[r²SCAN] Ag2MgSiSe3S in Cm, No. 8, (001) facet, top layer a half layer of Ag, then 2 Se, from the bulk band edges: ionization potential (IP) = 5.05 eV